First-principles data

- orthorhombic MgY2O4 (space group Imma, No. 74): hybrid DFT (HSE06) Debye characteristic temperature from elastic data 422.7 K
- InBi (space group P4/nmm), +0.75% shear strain between [100] and [001]: PET-OMat-S (machine-learned potential) ΔE vs. the undeformed cell 0.109 meV/atom, shear stress component 0.139 GPa
- orthorhombic CuAl7 (space group Cmmm, No. 65): SG4 volume per atom 15.4 Å³ per atom
- Hf8Pd (space group I4/mmm): SG4 density of states within about 0.2 eV of the Fermi energy 1.170 states/eV per atom
- cubic TaMoZn4 (space group F-43m, No. 216): DFT (PBEsol) volume per atom 13.9 Å³ per atom
- hexagonal ScPd2Ga (space group P63/mmc, No. 194): hybrid DFT (HSE06) density of states within about 0.2 eV of the Fermi energy 0.571 states/eV per atom
- rhombohedral In2Te (space group R-3m, No. 166): DFT (r2SCAN) (remark: without LO-TO splitting) highest optical phonon frequency at Γ 123 cm-1
- cubic Ca6HfO8 (space group Fm-3m, No. 225): revPBE0+SOC calculated band gap 6.62 eV
- tetragonal LaRuRh2B (space group P4/mmm, No. 123), lattice parameters set to ScRuRh2B values: OFR2 density of states within about 0.2 eV of the Fermi energy 0.607 states/eV per atom
- tetragonal SrBe2PAs (space group I4mm, No. 107): TM formation energy per atom -0.67 eV per atom
- MgHgO2 (space group R-3m), +2.4% uniaxial strain along [0001], other dimensions held: rev-vdW-DF2 ΔE vs. the undeformed cell 9.159 meV/atom, uniaxial normal stress (compression negative) 9.169 GPa
- tetragonal NiPt2Pd (space group P4/mmm, No. 123): DFT (LDA) magnetic moment per atom 0.00 μB/atom
- B2Al4P5As (space group P3m1): DFT (r2SCAN) volume per atom 18.0 Å³ per atom
- trigonal Cd3HgZn2Se6 (space group P3m1, No. 156): DFT (r2SCAN) conduction-band effective mass 0.08 m₀
- rhombohedral BaAl2B2O7 (space group R32, No. 155): DFT (r2SCAN) formation energy per atom -3.06 eV per atom
- tetragonal Pb3S2Se (space group I4/mmm, No. 139), under 2 GPa pressure: DFT (PBEsol) volume per atom 25.8 Å³ per atom